Computed values

| crystal | symmetry | case | method | remark | result |
|---|---|---|---|---|---|
| CaPS<sub>3</sub> | - | Se<sub>P</sub> in a sheet, 1 in every 6 substituted | PBEsol+D3(BJ) | - | total spin magnetic moment of the cell 0.990 Bohr magnetons |
| HoOH | #216 | N<sub>O</sub>, doped with 12.5% nitrogen | TASK | - | total spin magnetic moment of the cell 33 Bohr magnetons; maximum local spin moment 3.959 Bohr magnetons |
| RbUO3 | Pm-3m | Tl substituting for Rb, 1 in 7 | DFT-r2SCAN | - | total spin magnetic moment of the cell 7 Bohr magnetons; maximum local spin moment 0.888 Bohr magnetons |
| AgSe<sub>2</sub>O<sub>5</sub> | #2 | neutral Vac<sub>O</sub> (site 5 of 5), supercell of 32 atoms | TM | - | total spin magnetic moment of the cell 0.001 Bohr magnetons; maximum local spin moment 0.000 Bohr magnetons |
| AgCo<sub>2</sub>GaF<sub>8</sub> | #65 | Pb<sub>Ag</sub>, 1 in every 4 substituted | DFT-PBEsol | not the ground state | total spin magnetic moment of the cell 23 Bohr magnetons; maximum local spin moment 2.520 Bohr magnetons |
| perovskite KUO<sub>3</sub> | - | Mo<sub>U</sub>, 1 in every 7 substituted | DFT-PBEsol | - | total spin magnetic moment of the cell 7 Bohr magnetons |
| CsMgAgSe2 | C2/m | neutral Ag vacancy, 30-atom cell | DFT-PBEsol | - | total spin magnetic moment of the cell 0.999 Bohr magnetons; maximum local spin moment 0.251 Bohr magnetons |
| CuHgF5 | P-1 | neutral Hg-on-Cu antisite, 28-atom cell | DFT-r2SCAN | doubtful: the moment doesn't fit the electron count, so bands are partly filled on this k-mesh | total spin magnetic moment of the cell 1.726 Bohr magnetons; maximum local spin moment 1.047 Bohr magnetons |
| calcium tungstate (CaWO<sub>4</sub>) | #15 | Ti<sub>W</sub>, 1 in every 4 substituted | LDA+U | - | total spin magnetic moment of the cell 2.001 Bohr magnetons; maximum local spin moment 0.463 Bohr magnetons |
| magnesium orthotitanate (Mg<sub>2</sub>TiO<sub>4</sub>) | #55 | neutral Mg<sub>Ti</sub>, supercell of 28 atoms | DFT (LDA) | doubtful: the moment doesn't fit the electron count, so bands are partly filled on this k-mesh | total spin magnetic moment of the cell 1.477 Bohr magnetons; maximum local spin moment 0.113 Bohr magnetons |
| tetragonal LaVO4 | I41/amd | Sc substituting for V, 1 in 6 | DFT-r2SCAN | doubtful | total spin magnetic moment of the cell 2 Bohr magnetons |
| zircon-type BVO | - | Ag<sub>V</sub>, 1 in every 6 substituted | DFT-HSE06 | doubtful | total spin magnetic moment of the cell 2 Bohr magnetons |
| Sr<sub>2</sub>H<sub>2</sub>BrI | #99 | Te<sub>Br</sub>, 1 in every 4 substituted | AM05 | - | total spin magnetic moment of the cell 0.926 Bohr magnetons; maximum local spin moment 0.428 Bohr magnetons |
| CaInAlS<sub>4</sub> | #63 | neutral Ca<sub>In</sub>, supercell of 28 atoms | DFT-HSE06 | doubtful | total spin magnetic moment of the cell 0.000 Bohr magnetons; maximum local spin moment 0.221 Bohr magnetons |
| K2AgCoH6 | P-3m1 | neutral H vacancy, 30-atom cell | MS-PBEl | - | total spin magnetic moment of the cell 1 Bohr magnetons; maximum local spin moment 0.704 Bohr magnetons |
| GeS2 | I-42d | Li substituting for Ge, 1 in 10 | DFT-r2SCAN | - | total spin magnetic moment of the cell 3 Bohr magnetons; maximum local spin moment 0.363 Bohr magnetons |
| NaBa3TaO6 | R-3c | Ge substituting for Ta, 1 in 4 | DFT-r2SCAN | - | total spin magnetic moment of the cell 1 Bohr magnetons; maximum local spin moment 0.135 Bohr magnetons |
| Mg<sub>3</sub>Cd<sub>2</sub>HgS<sub>6</sub> | #8 | neutral Vac<sub>Mg</sub> (site 2 of 3), supercell of 36 atoms | MGGAC | - | total spin magnetic moment of the cell 1.995 Bohr magnetons; maximum local spin moment 0.257 Bohr magnetons |
| barium metaniobate (BaNb<sub>2</sub>O<sub>6</sub>) | #55 | Re<sub>Nb</sub>, 1 in every 8 substituted | DFT-PBEsol | doubtful: the moment doesn't fit the electron count, so bands are partly filled on this k-mesh | total spin magnetic moment of the cell 1.333 Bohr magnetons; maximum local spin moment 0.592 Bohr magnetons |
| monoclinic zinc tungstate | - | Ti<sub>W</sub>, 1 in every 4 substituted | r²SCAN+D3(BJ)-ATM | - | total spin magnetic moment of the cell 2 Bohr magnetons; maximum local spin moment 0.351 Bohr magnetons |
| CdZn<sub>3</sub>Se<sub>2</sub>Te<sub>2</sub> | #38 | neutral Vac<sub>Cd</sub>, supercell of 32 atoms | HLE16 | - | total spin magnetic moment of the cell 0.000 Bohr magnetons; maximum local spin moment 0.000 Bohr magnetons |
| 1T-vanadium disulfide | - | Al<sub>V</sub>, doped with 25% aluminum | HSE03 | - | total spin magnetic moment of the cell 2.473 Bohr magnetons; maximum local spin moment 1.109 Bohr magnetons |
| Cd6Zn2S2AsSe5 | Pm | close pair | r²SCAN+D4 | doubtful | total spin magnetic moment of the cell 0.222 Bohr magnetons; maximum local spin moment 0.059 Bohr magnetons |
| LiFeW2O8 | C2/c | neutral O vacancy (site 3 of 4), 48-atom cell | DFT-r2SCAN | not the ground state | total spin magnetic moment of the cell 18 Bohr magnetons; maximum local spin moment 3.865 Bohr magnetons |
| FrCuCl<sub>3</sub> | #15 | neutral Vac<sub>Cl</sub> (5-fold site), supercell of 30 atoms | DFT-PBEsol | - | total spin magnetic moment of the cell 5 Bohr magnetons; maximum local spin moment 0.498 Bohr magnetons |
| Na<sub>3</sub>Mg<sub>2</sub>BiO<sub>6</sub> | #12 | neutral Li<sub>i</sub>, supercell of 36 atoms | r²SCAN+D4 | - | total spin magnetic moment of the cell 1 Bohr magnetons; maximum local spin moment 0.150 Bohr magnetons |
| CuInHf2O6 | R3 | neutral In vacancy, 40-atom cell | BEEF-vdW | doubtful: a missing or small moment may come from starting with too little spin, or none | total spin magnetic moment of the cell 0.001 Bohr magnetons; maximum local spin moment 0.002 Bohr magnetons |
| Fr<sub>2</sub>CdTe<sub>2</sub> | #72 | Cu<sub>Cd</sub>, 1 in every 6 substituted | DFT-r2SCAN | - | total spin magnetic moment of the cell 1 Bohr magnetons; maximum local spin moment 0.279 Bohr magnetons |
| SrCaPI | #160 | Y<sub>Ca</sub>, 1 in every 7 substituted | DD-RSH-CAM | doubtful | total spin magnetic moment of the cell 0.250 Bohr magnetons; maximum local spin moment 0.039 Bohr magnetons |
| Cr<sub>2</sub>Si<sub>2</sub>O<sub>7</sub> | #12 | Sn<sub>Cr</sub>, 1 in every 6 substituted | DFT-PBEsol | not the ground state | total spin magnetic moment of the cell 14 Bohr magnetons; maximum local spin moment 2.517 Bohr magnetons |
| Ca<sub>6</sub>GeO<sub>8</sub> | #225 | neutral Vac<sub>Ca</sub>, supercell of 30 atoms | B3PW91 | - | total spin magnetic moment of the cell 2 Bohr magnetons |
| titanium dibromide (TiBr<sub>2</sub>) | #12 | neutral Vac<sub>Br</sub> (site 2 of 2), supercell of 36 atoms | DFT (LDA) | - | total spin magnetic moment of the cell 0.997 Bohr magnetons; maximum local spin moment 0.692 Bohr magnetons |